Calculated properties

compound; symmetry; system; functional; result
Ca3(PO4)2; Amm2; -; r2SCAN; "3p-projected electron count per P site in the occupied bands 1.1; occupied P 3p band center relative to the valence band maximum -5.02 eV; 2p-projected electron count per O site in the occupied bands 5.2; occupied O 2p band center relative to the valence band maximum -2.78 eV"
LiYPb2; P4/mmm; -; r2SCAN; "⟨V_Bader⟩(Li) 4.3 Å3; ⟨V_Bader⟩(Y) 18.3 Å3; ⟨V_Bader⟩(Pb) 39.7 Å3"
PtSc2As; Amm2, No. 38; -; r2SCAN; "4p-projected electron count per As site in the occupied bands 4.1; occupied As 4p band center relative to the Fermi level -3.89 eV"
Zr2Au3Al4; Cmce; -; r2SCAN; "ωp 3.29 eV; Fermi-surface rms average of vF 5.07 ×10⁵ m/s; electrical resistivity times electron MFP 24.6 ×10⁻¹⁶ Ω m²; minimum plasma frequency 2.13 eV; maximum plasma energy ħω_p 3.91 eV; resistivity scaling figure of merit ρλ for the best axis 18.6 ×10⁻¹⁶ Ω m²"
ScPd4Ga; C2/m; -; r2SCAN; "⟨V_Bader⟩(Sc) 9.8 Å3; ⟨V_Bader⟩(Pd) 17.6 Å3; ⟨V_Bader⟩(Ga) 12.7 Å3"
HgBaCsBr5; C2/c, No. 15; -; r2SCAN+rVV10; "zz component of the Cs electric-field-gradient tensor in its principal axis system 5.48 ×10²¹ V/m²; ηQ(Cs) 0.65; modulus of the cesium nuclear quadrupole coupling e²Qq/h 0.455 MHz; highest pure quadrupole resonance frequency of cesium 0.093 MHz; zz component of the Ba electric-field-gradient tensor in its principal axis system -11.1 ×10²¹ V/m²; ηQ(Ba) 0.22"
NaLaN4H8; Cc, No. 9; -; r2SCAN; "hole effective mass along b 5.2 m₀; effective hole mass 10° away from the [10−1] direction 6.0 m₀; effective hole mass mh parallel to [101] 9.9 m₀"
Ga4Ag4Mg; C2/m, No. 12; -; r2SCAN; "unscreened intraband plasma energy 6.72 eV; smallest principal value of unscreened ħω_p 6.50 eV; energy of the lowest plasmon mode 11.52 eV; Q_LSP (−ε′/ε″) at 633 nm 1.3; solar absorptance of an opaque sample 21 %; luminous transmittance of a 10 nm thick film 23 %"
Ir2MnW; I4/mmm, No. 139; -; r2SCAN; "wavelength of the dip in reflectivity 740 nm; reflectance R(λ_dip) 54 %"
Mn8Ca6Sr2O23; Pmm2, No. 25; -; r2SCAN+U; heat of formation -2.52 eV per atom
MnCu2GeSe4; I-42m, No. 121; -; r2SCAN; "K/μ 2.65; vl 4.28 km/s; transverse elastic wave velocity vt 2.14 km/s; average speed of sound 2.40 km/s; TD 254 K; minimum phonon thermal conductivity 0.60 W/mK"
LaYCu10; Pmmm; -; r2SCAN; "ωp 4.89 eV; Fermi-surface rms average of vF 5.05 ×10⁵ m/s; electrical resistivity times electron MFP 11.5 ×10⁻¹⁶ Ω m²; minimum plasma frequency 3.82 eV; maximum plasma energy ħω_p 6.51 eV; resistivity scaling figure of merit ρλ for the best axis 7.35 ×10⁻¹⁶ Ω m²"
SrPuRuO6; P-31c; -; r2SCAN; "distance between the nearest ruthenium and oxygen atoms 1.96 Å; distance between the nearest plutonium and oxygen atoms 2.13 Å; distance between the nearest strontium and oxygen atoms 2.54 Å"
MnCoRuGa; F-43m; 99Ru Mössbauer spectrum; r2SCAN; "Ru isomer shift δ (vs. Ru metal) -0.26 mm/s; electric quadrupole interaction parameter eQV_zz for ruthenium -0.18 mm/s; zz component of the Ru electric-field-gradient tensor in its principal axis system -2.27 ×10²¹ V/m²; ηQ(Ru) 0.00"
CaYAuSi3; Fmmm; -; r2SCAN; "absorptive part of the interband relative permittivity at 0.5 eV 15; absorptive part of the interband relative permittivity at 0.75 eV 17; absorptive part of the interband relative permittivity at 1 eV 17; absorptive part of the interband relative permittivity at 1.25 eV 13; absorptive part of the interband relative permittivity at 1.5 eV 14; absorptive part of the interband relative permittivity at 2 eV 16"
Ru2CoHf3; P4/mmm, No. 123; -; r2SCAN; "zz component of the Co electric-field-gradient tensor in its principal axis system 0.33 ×10²¹ V/m²; ηQ(Co) 0.00; modulus of the cobalt nuclear quadrupole coupling e²Qq/h 3.34 MHz; highest pure quadrupole resonance frequency of cobalt 0.715 MHz; zz component of the Ru electric-field-gradient tensor in its principal axis system 0.75 ×10²¹ V/m²; ηQ(Ru) 0.00"
YMgGa; P-62m; -; r2SCAN; N(EF) 0.11 per eV per atom
KNaMgH4; Cmcm; -; HSE06; computed band gap 4.45 eV
YLa4Te7; Cm, No. 8; -; r2SCAN+rVV10; "5p-projected electron count per Te site in the occupied bands 4.5; occupied Te 5p band center relative to the Fermi level -3.33 eV"
SnAuAsTe3; P2_1/m, No. 11; -; r2SCAN+rVV10; average electron effective mass 0.20 m₀
Ta2Cu; I4/mcm; -; r2SCAN; "absorptive part of the interband relative permittivity at 0.5 eV 95; absorptive part of the interband relative permittivity at 0.75 eV 71; absorptive part of the interband relative permittivity at 1 eV 48; absorptive part of the interband relative permittivity at 1.25 eV 37; absorptive part of the interband relative permittivity at 1.5 eV 27; absorptive part of the interband relative permittivity at 2 eV 26"
Bi2Ca2Ra2O; I4/mmm, No. 139; -; r2SCAN+rVV10; energy separation between the two highest valence bands 0.00 eV
GaPd6Fe2; Fmmm, No. 69; -; r2SCAN; μ_Fe 3.44 Bohr magnetons
NiCo2Sc3; P4/mmm, No. 123; -; r2SCAN with spin–orbit coupling; spin magnetization 0.11 T
In2YbP2; R-3m, No. 166; -; r2SCAN; "Yb 5d partial density of states at the Fermi level per eV per Yb atom 0.010; Yb 4f partial density of states at the Fermi level per eV per Yb atom 0.18; In 5s partial density of states at the Fermi level per eV per In atom 0.025; In 5p partial density of states at the Fermi level per eV per In atom 0.003; P 3p partial density of states at the Fermi level per eV per P atom 0.024"
Pt3Pd3Mn2; Pmmm, No. 47; -; r2SCAN; "ωp 3.75 eV; Fermi-surface rms average of vF 3.03 ×10⁵ m/s; electrical resistivity times electron MFP 12.7 ×10⁻¹⁶ Ω m²; minimum plasma frequency 3.39 eV; maximum plasma energy ħω_p 3.93 eV; resistivity scaling figure of merit ρλ for the best axis 11.4 ×10⁻¹⁶ Ω m²"
C9H16N2O3; P-1; -; r2SCAN+rVV10; "effective hole mass 8° away from the [11−1] direction 3.4 m₀; effective hole mass 17° away from the [1−10] direction 34 m₀"
CuPuBr6; C2/m; -; r2SCAN+rVV10; "effective mass mn* for electrons 2° away from [101] 1.8 m₀; me* along b 7.3 m₀; effective mass mn* for electrons 2° away from [10−1] 23 m₀"
Zn3La3Ge2; Cmcm, No. 63; -; r2SCAN; "absorptive part of the interband relative permittivity at 3 eV 12; absorptive part of the interband relative permittivity at 5 eV 8.5"
Pt8Ca3Sr; R3m, No. 160; -; r2SCAN; "unscreened intraband plasma energy 4.57 eV; Q_LSP (−ε′/ε″) at 633 nm 0.39; solar absorptance of an opaque sample 38 %; luminous transmittance of a 10 nm thick film 28 %; spectral width of the hyperbolic regime 0.00 eV; mean imaginary part of the interband dielectric function from 800 to 2500 nm 31"
TlPd6V; P4/mmm, No. 123; -; r2SCAN; "6p-projected electron count per Tl site in the occupied bands 1.8; occupied Tl 6p band center relative to the Fermi level -3.62 eV"
HfYSr2As4; P2/m, No. 10; -; r2SCAN+rVV10; bulk resistivity times mean free path along the axis where the product is largest 52.5 ×10⁻¹⁶ Ω m²